{"formula": "clean RuAl(110)", "case": "surface Ru atom (bonded to 6 Al and 4 Ru, and to C of the adsorbate; 0.1 Å above the adsorbate-free surface's top heavy atom) beside intact adsorbed CF3, coverage 1.00 per nm²", "xc": "PBEsol ΔSCF on r²SCAN+rVV10 geometries", "remark": "its lab check passed, but had no case like this; at best metastable, as a reacted form is lower", "core-level Ru 3d5/2 binding-energy shift (relative to the substrate's own line) [eV]": 0.30}